Within GW (G₀W₀@r2SCAN), SiC (space group #44) (+1.6% equibiaxial strain in (100), other strain components zero) is found to have a computed Eg^dir of 2.537 eV. In the lab, unstrained SiC (cubic, F-43m) shows a smallest direct gap of 6.0 eV (300 K). Within r2SCAN+D3(BJ), Sb2Se3S (space group Cm) is found to have a conduction-band effective mass of 0.27 m₀. Within PBEsol, CuAu-ordered CuInS2 (space group P-4m2) (+1.5% biaxial strain in the (110) plane) is found to have a lowest zone-centre optic mode frequency (negative when imaginary) of 65.56 cm-1. Within rSCAN, NbC (space group #189) is found to have a N(E) within ~0.4 eV of EF of 0.586 states/eV per atom. VCr7 (space group #200) was studied in PBEsol, where its polycrystalline longitudinal sound velocity equals 7.393 km/s, its polycrystalline transverse sound velocity equals 3.809 km/s and its θD from the mean sound velocity equals 562.2 K. CsRbGeCl4 (space group #107) (uniaxial strain ε = +2% along [110]) was studied in r2SCAN, where its total energy per atom referenced to zero strain equals 0.951 meV per atom and its axial stress under uniaxial loading (tensile positive) equals 0.459 GPa. Hf2ZrTaSi2 (space group #42) was studied in PBEsol (remark: without LO-TO splitting), where its maximum zone-center phonon frequency (no LO-TO splitting) equals 379 cm-1. Ba4Cd4SiGe3 (space group #107) was studied in r2SCAN (remark: without LO-TO splitting), where its maximum zone-center phonon frequency (no LO-TO splitting) equals 205 cm-1. Si3Ge2Sn (space group #156) was studied in PBEsol (remark: without LO-TO splitting), where its maximum zone-center phonon frequency (no LO-TO splitting) equals 460 cm-1. Within HSE06, Ge2Sn4Se5Te (space group #156) is found to have a computed Eg^dir of 0.521 eV. Within PET-OMAD-S (machine-learned potential), GaAl4N2As3 (space group #119) is found to have a formation energy of -0.51 eV per atom. CrB-type VB (biaxially strained by +1.2% in the (100) plane) was studied in LDA, where its N(E) within ~0.2 eV of EF equals 0.325 states/eV per atom and its avg. Fermi velocity vF equals 3.916 10⁵ m/s. Within r2SCAN, Si7C (space group #8) is found to have a N(E) within ~0.2 eV of EF of 0.070 states/eV per atom. HfS2 (space group P63mc) was studied in LDA, where its computed Eg^dir equals 1.709 eV. Y2Br4ICl (space group Cm) was studied in rVV10 (remark: doubtful), where its conduction-band effective mass equals 0.93 m₀. Within PET-OMAD-S (machine-learned potential), Ga7P4Sb3 (space group R3m) is found to have a volume per atom of 23.5 Å³/atom.